First-principles data

Crystal; System; Functional; Remark; LTC at room temperature with the defect modelled solely by its mass difference ΔM [W m⁻¹ K⁻¹]
4H-SiC; oxygen-on-carbon substitution, polytype 4H, site C_h, q = +2, N_def = 1E20 cm^-3, carrier scattering excluded, direction-averaged; r2SCAN + T-matrix and Boltzmann transport; this method missed its lab check on dopants that give free carriers; 425